DFT results

* cubic perovskite cesium cadmium fluoride in Pm-3m, -2% biaxial strain in the (001) plane: PET-OMat-S (machine-learned potential) E(ε) − E(0) 5.200 meV atom⁻¹, avg. in-plane stress (+ = tension) -2.290 GPa
* Hf2ZrMoN4 in P3m1, +3.6% shear strain between [1-100] and [0001]: PET-OMat-S (machine-learned potential) E(ε) − E(0) 5.384 meV atom⁻¹, τ_shear 4.028 GPa
* ordered RuGe0.25Si0.75 in R3, -2% biaxial strain in the (0001) plane: DFT-PBEsol E(ε) − E(0) 15.24 meV atom⁻¹, avg. in-plane stress (+ = tension) -9.521 GPa
* TiNbGe4 in F222, -1.5% biaxial strain in the (001) plane: CHGNet 0.3.0 (machine-learned potential) E(ε) − E(0) 5.795 meV atom⁻¹, avg. in-plane stress (+ = tension) -3.601 GPa
* cubic indium oxide, -3% biaxial strain in the (001) plane: DFT (r2SCAN) (remark: doubtful: two programs disagree under PBEsol) E(ε) − E(0) 19.98 meV atom⁻¹
* PbBrI in P3m1, +0.8% biaxial strain in the (0001) plane: DFT (LDA) E(ε) − E(0) 0.418 meV atom⁻¹, avg. in-plane stress (+ = tension) 0.237 GPa
* bismuth telluride, 2D sheet, +1.5% biaxial strain in its plane: DFT-PBE E(ε) − E(0) 2.594 meV atom⁻¹, avg. in-plane σ_2D (tension > 0) 0.936 N/m
* Sr2RuNbO6 in I4/m, -2% uniaxial strain along [110]: MACE-MPA-0 (machine-learned potential) E(ε) − E(0) 2.939 meV atom⁻¹, uniaxial stress σ (positive in tension) -3.746 GPa
* MnSe in R-3m, -1% biaxial strain in the (0001) plane: vdW-DF (remark: doubtful: it includes the strain energy of another functional's geometry) E(ε) − E(0) 8.207 meV atom⁻¹
* α-mercury sulfide, -2.25% biaxial strain in the (10-10) plane: PET-MAD-S 1.6+D3(BJ) (machine-learned potential) E(ε) − E(0) 3.792 meV atom⁻¹, avg. in-plane stress (+ = tension) -1.249 GPa
* La2FeScO6 in R-3, +1.5% uniaxial strain along [0001]: PET-OMat-S (machine-learned potential) E(ε) − E(0) 1.811 meV atom⁻¹, uniaxial stress σ (positive in tension) 2.997 GPa
* w-aluminum nitride, +0.5% biaxial strain in the (0001) plane: PET-MAD-S 1.6 (machine-learned potential) E(ε) − E(0) 0.711 meV atom⁻¹, avg. in-plane stress (+ = tension) 2.168 GPa
* ordered Cd0.2Hg0.2Zn0.6Te in Cm, +3% uniaxial strain along [001]: PET-OMat-S (machine-learned potential) E(ε) − E(0) 2.786 meV atom⁻¹, uniaxial stress σ (positive in tension) 0.964 GPa
* matlockite (PbFCl) in P4/nmm, -3% biaxial strain in the (100) plane: DFT-PBEsol E(ε) − E(0) 9.204 meV atom⁻¹, avg. in-plane stress (+ = tension) -2.570 GPa
* Ca3GeS in Imma, -4.5% uniaxial strain along [010]: r2SCAN+rVV10 E(ε) − E(0) 9.966 meV atom⁻¹, uniaxial stress σ (positive in tension) -2.670 GPa
* orthorhombic tridymite (silica) in C222_1, +1.2% biaxial strain in the (001) plane: DFT-PBE E(ε) − E(0) 0.496 meV atom⁻¹, avg. in-plane stress (+ = tension) 0.773 GPa
* Fe2OSe in Cmmm, +2% biaxial strain in the (001) plane: DFT-PBEsol (remark: doubtful) E(ε) − E(0) 5.564 meV atom⁻¹
* In6Se7 in P2_1/m, +2% uniaxial strain along [100]: DFT-PBEsol E(ε) − E(0) 1.596 meV atom⁻¹, uniaxial stress σ (positive in tension) 1.007 GPa
* BiRuO3 in R3c, +4.5% shear strain between [0001] and [1-100]: SevenNet-l3i5 (machine-learned potential) E(ε) − E(0) 4.461 meV atom⁻¹, τ_shear 2.470 GPa
* ordered Hf0.5Zr0.5Si in Pmc2_1, +1.6% biaxial strain in the (010) plane: SevenNet-l3i5 (machine-learned potential) E(ε) − E(0) 6.924 meV atom⁻¹, avg. in-plane stress (+ = tension) 3.870 GPa
* HfTi5N6 in C2/m, -0.8% uniaxial strain along [100]: GFN1-xTB (tight binding) E(ε) − E(0) 0.444 meV atom⁻¹, uniaxial stress σ (positive in tension) -2.345 GPa
* B20 RuGe in P2_13, +1.5% biaxial strain in the (001) plane, other dimensions held: DFT-PBEsol E(ε) − E(0) 7.999 meV atom⁻¹, avg. in-plane stress (+ = tension) 5.877 GPa
* ordered Ge0.5Si0.5O2 in Cmmm, -2% biaxial strain in the (100) plane: rigid-ion Morse (force field) E(ε) − E(0) 13.29 meV atom⁻¹, avg. in-plane stress (+ = tension) -12.40 GPa
* BiIn3O6 in R3, +3% uniaxial strain along [11-20], other dimensions held: DFT-PBE E(ε) − E(0) 8.122 meV atom⁻¹, uniaxial stress σ (positive in tension) 6.387 GPa
* ordered KNaSi0.25Ge0.75As2 in C2, -3.6% biaxial strain in the (001) plane, other dimensions held: DFT-PBE E(ε) − E(0) 13.45 meV atom⁻¹, avg. in-plane stress (+ = tension) -2.193 GPa
* Al3P2As in P3m1, +6.75% shear strain between [1-100] and [11-20]: GFN1-xTB (tight binding) E(ε) − E(0) 11.67 meV atom⁻¹, τ_shear 2.574 GPa
* lanthanum disilicate in Fd-3m, -1.6% uniaxial strain along [001]: DFT-PBE E(ε) − E(0) 1.964 meV atom⁻¹, uniaxial stress σ (positive in tension) -3.398 GPa
* NaSrIn3P4 in P-43m, +3% biaxial strain in the (001) plane, other dimensions held: DFT (r2SCAN) E(ε) − E(0) 16.00 meV atom⁻¹, avg. in-plane stress (+ = tension) 2.904 GPa
* Pb2ZrTiO6 in I4/m, +0.8% biaxial strain in the (001) plane: PET-OMat-S (machine-learned potential) E(ε) − E(0) 1.368 meV atom⁻¹, avg. in-plane stress (+ = tension) 2.020 GPa
* orthorhombic lanthanum dititanate in Cmc2_1, -2.4% uniaxial strain along [010]: PET-OMat-S+D3(BJ) (machine-learned potential) E(ε) − E(0) 4.460 meV atom⁻¹, uniaxial stress σ (positive in tension) -4.644 GPa
* ordered BaHg0.5Zn0.5O2 in P4/mmm, -1% biaxial strain in the (001) plane: DFT-PBE E(ε) − E(0) 1.919 meV atom⁻¹, avg. in-plane stress (+ = tension) -1.281 GPa
* monoclinic titanium monoxide, -2% biaxial strain in the (001) plane: PET-MAD-S 1.6 (machine-learned potential) E(ε) − E(0) 11.55 meV atom⁻¹, avg. in-plane stress (+ = tension) -8.948 GPa